First-principles data

orthorhombic In3Ru in Pnma, (1 0 0) facet, 10.9-Å-thick slab; PET-MAD-S 1.6 (machine-learned potential); surface energy: 1.24 J/m²
monoclinic Sn4Au3 in C2/m, (1 0 0) facet, 11.3-Å-thick slab; DFT-PBEsol; surface energy: 0.81 J/m²
orthorhombic TiSiO4 in Cmmm, (0 1 0) facet, 6.3-Å-thick slab; DFT-PBEsol; surface energy: 0.85 J/m²
cubic HgF2 in Fm-3m, (1 1 0) facet, 21.5-Å-thick slab; DFT-PBEsol; surface energy: 0.43 J/m²
trigonal CrMoW in P3m1, (11-20) facet, 6.5-Å-thick slab; hybrid DFT (HSE06) (remark: doubtful: it includes the strain energy of another functional's geometry); surface energy: 3.67 J/m²
beta-CdUO4, (0 1 0) facet, 14.1-Å-thick slab; LDA+SOC; surface energy: 0.43 J/m²
monoclinic LaSb2 in P21/c, (0 1 0) facet, 14.5-Å-thick slab; HISS (remark: doubtful: it includes the strain energy of another functional's geometry); surface energy: 0.73 J/m²
tetragonal AlPd8 in I4/mmm, (0 0 1) facet, 7.7-Å-thick slab; MACE-MPA-0 (machine-learned potential); surface energy: 1.55 J/m²
tetragonal ZnSc2Mg in P4mm, (1 1 0) facet, 11.1-Å-thick slab; DFT-PBEsol; surface energy: 1.14 J/m²
PtNi2Ge4 in R-3m, (10-11) surface, 9.8 Å film; PET-OMat-S (machine-learned potential); surface energy: 0.87 J/m²
orthorhombic Mo3Ti in Cmmm, (0 1 0) facet, 9.0-Å-thick slab; hybrid DFT (HSE06) (remark: doubtful: it includes the strain energy of another functional's geometry); surface energy: 2.89 J/m²
CuZn2Al in I4/mmm, (100) surface, 5.6 Å film; DFT-PBEsol; surface energy: 1.24 J/m²
Heusler InCu2Y, (1 1 0) facet, 6.9-Å-thick slab; HISS (remark: doubtful: it includes the strain energy of another functional's geometry); surface energy: 1.34 J/m²
Cs2LiIrBr6 in P-3m1, (11-20) surface, 7.4 Å film; DFT (LDA) (remark: doubtful: it includes the strain energy of another functional's geometry); surface energy: 0.17 J/m²
tetragonal SnRh8 in I4/mmm, (0 0 1) facet, 5.8-Å-thick slab; PET-OMAD-S (machine-learned potential); surface energy: 2.28 J/m²
trigonal VCrRbCl6 in P312, (11-20) facet, 12.4-Å-thick slab; DFT (r2SCAN); surface energy: 0.33 J/m²
InAl4N5 in I-4, (100) surface, 14.2 Å film; PET-OMat-S (machine-learned potential); surface energy: 3.22 J/m²
orthorhombic Zr3GeO in Cmcm, (1 0 0) facet, 3.5-Å-thick slab; r²SCAN+D3(BJ); surface energy: 1.98 J/m²
tetragonal Cu3Ag4 in I4mm, (1 0 0) facet, 7.1-Å-thick slab; PET-OMat-S (machine-learned potential); surface energy: 1.06 J/m²
Mg2TiAu3 in P4/mmm, (110) surface, 4.5 Å film; DFT-PBEsol; surface energy: 1.18 J/m²
trigonal CuNiSb2 in P-3m1, (11-20) facet, 8.1-Å-thick slab; r²SCAN+rVV10 (remark: doubtful: it includes the strain energy of another functional's geometry); surface energy: 1.04 J/m²
SrTe in P63/mmc, (10-10) surface, 4.0 Å film; PET-OMAD-S+D3(BJ) (machine-learned potential); surface energy: 0.65 J/m²
monoclinic TlKS in P21/m, (1 0 0) facet, 11.1-Å-thick slab; DFT (LDA) (remark: doubtful: it includes the strain energy of another functional's geometry); surface energy: 0.25 J/m²
orthorhombic La2OSe2 in Cmc21, (1 0 0) facet, 8.3-Å-thick slab; DFT-PBEsol; surface energy: 0.87 J/m²
tetragonal RhRuZr4 in P4/mmm, (1 1 0) facet, 4.6-Å-thick slab; rMS-RPBEl (remark: doubtful: it includes the strain energy of another functional's geometry); surface energy: 1.69 J/m²
tetragonal ZrCo2Ge2 in I4/mmm, (1 0 0) facet, 5.7-Å-thick slab; MACE-MPA-0 (machine-learned potential); surface energy: 1.97 J/m²
monoclinic Nb3Ti2N5 in C2/m, (0 1 0) facet, 8.6-Å-thick slab; hybrid DFT (HSE06) (remark: doubtful: it includes the strain energy of another functional's geometry); surface energy: 1.25 J/m²
monoclinic Pb6S5Te in P2/m, (1 1 0) facet, 7.3-Å-thick slab; HSEsol+SOC (remark: doubtful: it includes the strain energy of another functional's geometry); surface energy: 0.28 J/m²
hexagonal InZr3 in P63/mmc, (10-10) facet, 10.8-Å-thick slab; vdW-DF3-opt2 (remark: doubtful: it includes the strain energy of another functional's geometry); surface energy: 1.86 J/m²
orthorhombic LaSrSi3 in Cmcm, (1 0 0) facet, 9.0-Å-thick slab; DFT (r2SCAN); surface energy: 1.10 J/m²
rhombohedral Ti2Se3 in R-3c, (10-11) facet, 10.3-Å-thick slab; SCAN+rVV10 (remark: doubtful: it includes the strain energy of another functional's geometry); surface energy: 0.93 J/m²
orthorhombic ZnMg3O4 in Imm2, (1 0 0) facet, 5.2-Å-thick slab; r²SCAN+D3(BJ); surface energy: 1.52 J/m²